Q: What does PBEsol ΔSCF on r2SCAN+rVV10 geometries give for a surface Mo atom (bonded to 10 Mo, and to Si of the adsorbate; level with the adsorbate-free surface's top heavy atom; one of 2 alike) beside reacted SiCl4 (split into ClSi (on Mo) and 3 × Cl (on Mo)) on bare Mo(110) (coverage 0.89 per nm²) (remark: its lab check passed, but had no case like this; other products may be lower)?
A: The core-level Mo 3d5/2 binding energy (from the Fermi level, calibrated to one measured line) is 227.53 eV and the core-level Mo 3d5/2 binding-energy shift (relative to the substrate's own line) is -0.36 eV.